Calculated properties

| compound | space group | case | experimental value | theory | remark | surface energy [J/m2] |
|---|---|---|---|---|---|---|
| (110) B3 beryllium telluride surface | - | d_slab = 17.8 Å | - | r2SCAN+D4 | - | 0.6 |
| yttrium tetraboride (YB₄) | #127 | (100) slab, d_slab = 10.5 Å | - | DFT (LDA) | - | 2.9 |
| scandium indium nitride (Sc₄InN₅) | #12 | (100) slab, d_slab = 4.6 Å | - | PET-MAD-S 1.6 (machine-learned potential) | - | 3.6 |
| WPb2 | P6222 | (0001) surface, 10.1 Å film | - | EAM (force field) | - | -0.2 |
| silicon(IV) oxide (SiO₂) | #33 | (100) slab, d_slab = 10.2 Å | SiO2 (phase not stated): mean surface energy 0.287 J/m² | rigid-ion Morse (force field) | doubtful | 1.9 |
| ZrTi2N2O | I4mm | (110) surface, 10.9 Å film | - | DFT (r2SCAN) | - | 1.2 |
| Ni2GeSi | P21 | (100) surface, 13.6 Å film | - | RPBE | doubtful: it includes the strain energy of another functional's geometry | 0.3 |
| TaP4 | P4/mmm | (101) surface, 10.8 Å film | - | DFT-PBEsol | - | 1.0 |
| (110) zinc-blende aluminium arsenide surface | - | d_slab = 18.2 Å | - | SCAN | doubtful: it includes the strain energy of another functional's geometry | 0.9 |
| (111) body-centered cubic wolfram surface | - | d_slab = 7.4 Å | W (Im-3m): mean surface energy 2.9 J/m² (crystal-vapor) | DFT (LDA) | doubtful: it includes the strain energy of another functional's geometry | 4.1 |
| IrNiSi2 | Pmc21 | (010) surface, 6.0 Å film | - | DFT-PBE | - | 2.6 |
| beryllium zinc selenide (BeZnSe₂) | #122 | (110) slab, d_slab = 9.7 Å | - | PBEsol+D3(BJ) | doubtful: it includes the strain energy of another functional's geometry | 0.9 |
| lanthanum nickel germanide (LaNi₂Ge₂) | #139 | (100) slab, d_slab = 6.2 Å | - | DFT-PBEsol | - | 1.5 |
| nickel trialuminide (NiAl₃) | #12 | (010) slab, d_slab = 6.9 Å | - | EAM (force field) | - | 1.4 |
| Au-Ag compound Au₄Ag | #12 | (001) slab, d_slab = 6.1 Å | - | EAM (force field) | - | 1.3 |
| (112̄0) hexagonal tungsten monocarbide surface | - | d_slab = 8.8 Å | WC (P-6m2): mean surface energy 2.8 J/m² | PW91 | doubtful: it includes the strain energy of another functional's geometry | 3.7 |